crystal, symmetry, system, theory, remark, result
free-standing (100) slab of cubic (Fm-3m) HfO₂ with 5 cation layers, -, "bare, held to its symmetry", r²SCAN+rVV10, not checked against measurements; keeps its phase only while its symmetry is held, "mean cation Bader charge in cation layer 1 (counted from the surface, mean of both faces) 2.59 e; mean cation Bader charge in cation layer 2 (counted from the surface, mean of both faces) 2.68 e; mean cation Bader charge in cation layer 3 (counted from the surface, mean of both faces) 2.69 e"
bare Ru(0001), -, "Si atom (in C8H20N2Si; bonded to 2 N, and to 2 Ru of the surface) of reacted SiH2(NEt2)2 (split into C8H20N2Si (on Ru) and 2 × H (on Ru)), coverage 0.63 per nm²", PBEsol ΔSCF on r²SCAN+rVV10 geometries, "its lab check passed, but had no case like this; other products may be lower", "core-level Si 2p3/2 binding energy (from the Fermi level, calibrated to one measured line) 100.28 eV"
low-density a-InGaZnO₄ model with ρ = 5.53 g·cm⁻³, -, "O atom (bonded to 1 In and 2 Ga; 2.97 Å from the defect) at an O vacancy holding one H (charge -1; as H on metal; the missing O was bonded to 2 In and 1 Ga; nearest metals Ga at 2.0 Å, In at 2.6 Å, In at 2.9 Å, Ga at 2.9 Å and Zn at 3.3 Å)", LAK on r²SCAN geometries, "such values missed their lab check; a learned potential made the glass; metals trap two of the electrons, and in HSE06 such forms are almost never as stable as charge +1", quadrupole coupling C_Q of ¹⁷O 4.34 MHz
amorphous SiO2 with 4.1 OH per nm², -, "MoCl5 adsorbed on a full inhibitor layer of trimethoxy(phenyl)silane (bound by SiPh(OMe)3 + H* → SiC8H11O2* + CH4O; 2.1 per nm²), less one molecule per cell,, 1.45 nm² cell", r²SCAN+rVV10, one patch of a glass that a learned potential made; the reference layer relaxed to a lower form; the slab has a lower form, shortest distance from the molecule's Mo to the surface's O 2.26 Å; height of the precursor's Mo above the undisturbed layer's top heavy atom -2.8 Å; net Bader charge of the adsorbed molecule -0.10 e
"4H-SiC(0001), with one H on each top Si atom", -, "reaction Si-H* + RuCp2 → Si-Ru(C5H5)* + CpH (RuCp2 = bis(cyclopentadienyl)ruthenium), 0.98 nm² cell", r²SCAN+rVV10, not checked against measurements; on the hexagonally stacked one of this polytype's two terraces, reaction energy (from the separated reactants to the separated products) 1.66 eV
a-Al₂O₃ (7.2 OH/nm²), -, "reaction [C3H7O]* + MoO2Cl2 → Cl* + [C3H7O]MoO2Cl at a full inhibitor layer of isopropanol (bound by iPrOH + OH* → C3H7O* + H2O; 3.6 per nm²), less one molecule per cell,, 1.11 nm² cell", r²SCAN+rVV10, not checked against measurements; an unconfirmed saddle; one patch of a glass that a learned potential made; the slab has a lower form, transition-state energy (relative to the separated reactants) -0.41 eV; activation barrier (from the adsorbed state) 0.85 eV
"amorphous Si₃N₄ film surface with NH₂ and NH site densities of 4.3 and 4.3 nm⁻², respectively", -, "H2O adsorbed on a full inhibitor layer of trichloro(propyl)silane (bound by Si(nPr)Cl3 + H* → SiC3H7Cl2* + HCl; 2.6 per nm²), 1.16 nm² cell", transition-state theory on ωB97M-V//r²SCAN+rVV10, r2SCAN+rVV10 missed its lab check on layers' densities and losses; one patch of a glass that a learned potential made; the slab has a lower form, Arrhenius activation energy of molecular desorption (250 °C) 0.25 eV; log10 of the rate constant of molecular desorption in s⁻¹ (150 °C) 12.0; log10 of the rate constant of molecular desorption in s⁻¹ (250 °C) 12.6; log10 of the rate constant of molecular desorption in s⁻¹ (350 °C) 12.9
α-gallium sesquioxide, No. 167, sodium-for-gallium substitution, r²SCAN with HSE06 band edges + a polaron self-interaction correction, such peaks were too low in GaN, emission peak if radiative (electron capture at charge -1) 1.68 eV
isolated neutral B–Ge atom pair, -, "lowest electronic state found, head-on collision, by centre-of-mass energy", scalar-relativistic MP2, not checked against measurements, distance of closest approach (at 1000 eV) 0.3388 Å; distance of closest approach (at 3000 eV) 0.2054 Å
bare Mo(110), -, "reaction Mo(cht)(CO)3 → Mo(cht)(CO)3* (between the inhibitors; Mo(cht)(CO)3 = tricarbonyl(cycloheptatriene)molybdenum) at a full inhibitor layer of bis(dimethylamino)dimethylsilane (bound by SiMe2(NMe2)2 → SiC6H17N2* + ½ H2; 2.0 per nm²), 1.54 nm² cell, gas at 10 Pa", transition-state theory on optB88-vdW//r²SCAN+rVV10, "not checked against measurements; from a constrained structure, not a true saddle; the inhibitors move aside, over an unknown barrier; the top may be a constrained point on the way into the layer; with estimated vibrations", "log10 of the net rate per site in s⁻¹, ignoring competing reactions (150 °C) -5.7; log10 of the net rate per site in s⁻¹, ignoring competing reactions (250 °C) -5.3; log10 of the net rate per site in s⁻¹, ignoring competing reactions (350 °C) -5.0"
a-InGaZnO (In:Ga:Zn = 1:3:2), -, O atom (of those within 4 Å) whose 1s level changes most at an O vacancy (charge 0), r²SCAN ΔSCF, not checked against measurements; a learned potential made the glass, "core-level O 1s binding-energy shift (relative to its element's mean in the defect-free film, mean over the 3 sites where it's bonded to 1 In and 2 Ga) 0.38 eV; core-level O 1s binding-energy shift (relative to its element's mean in the defect-free film, mean over the 3 sites where it's bonded to 1 In, 2 Ga and 1 Zn) 0.50 eV"
elemental silicon (Si), No. 227, "ordered alloy formed by replacing 1 out of every 2 Si atoms with Ge, neutral SiGe cell of symmetry F-43m, in tension along [111], other stresses relaxed", DFT (r2SCAN), -, distance between the Si-Ge neighbours that the load stretches most (at 0% tensile strain) 2.402 Å; distance between the Si-Ge neighbours that the load stretches most (at 1% tensile strain) 2.417 Å; distance between the Si-Ge neighbours that the load stretches most (at 2.5% tensile strain) 2.441 Å; distance between the Si-Ge neighbours that the load stretches most (at 5% tensile strain) 2.487 Å; distance between the Si-Ge neighbours that the load stretches most (at 7.5% tensile strain) 2.537 Å; distance between the Si-Ge neighbours that the load stretches most (at 10% tensile strain) 2.593 Å
a-InGaZnO (In:Ga:Zn = 5:1:3), -, "In atom (bonded to 5 O at 2.06 to 2.27 Å), defect-free, quenched sample 2", HSE06 on r²SCAN geometries, "such values missed their lab check, which had only other elements; a learned potential made the glass", quadrupole coupling C_Q of ¹¹⁵In 230 MHz
Ir, Fm-3m, "free-standing 4.04 nm thick (100) film, 21 atomic layers, 300 K, current along [011]", RPBE on rescaled r²SCAN geometries, not checked against measurements; a lower magnetic state may have been missed, ballistic conductance per width 88.3 G₀/nm; ballistic conductance per cross-sectional area 1.68 ×10¹⁵ S/m²; ratio to the bulk's ballistic conductance per area 0.841; ratio to the bulk's conductivity (at the same constant relaxation time) 0.729